GaAs (F-43m, #216), ordered substitutional alloy with Sb occupying 1/4 of the As sites, Ga$_4$As$_3$Sb (P-43m), uncharged cell, stretched in the [111] direction with all other strains free to relax by r2SCAN → d(Ga–As) of the most stretched bond at tensile strain ε = 0% 2.481 Å, d(Ga–As) of the most stretched bond at tensile strain ε = 1% 2.497 Å, d(Ga–As) of the most stretched bond at tensile strain ε = 2.5% 2.523 Å, d(Ga–As) of the most stretched bond at tensile strain ε = 5% 2.571 Å, d(Ga–As) of the most stretched bond at tensile strain ε = 7.5% 2.625 Å, d(Ga–As) of the most stretched bond at tensile strain ε = 10% 2.689 Å